Simulation summary

formula; space group; case; method; average volume per atom [Å³/atom]
monoclinic InGa5Al2As8; C2; at 1.5 GPa; PBEsol; 23